First-principles data

Q: What does r²SCAN+rVV10 give for F<sub>2</sub> adsorbed on the β-Si<sub>3</sub>N<sub>4</sub>(0001) surface bearing 6.0 F and 6.0 NH groups per nm² (molecular adsorbate, areal density 0.67 nm⁻²) (remark: at best metastable, as a reacted form is lower in r2SCAN+rVV10)?
A: The shortest nonbonded distance from adsorbate F to surface F is 2.55 Å and the largest change in F-F bond length on adsorption is 0.005 Å.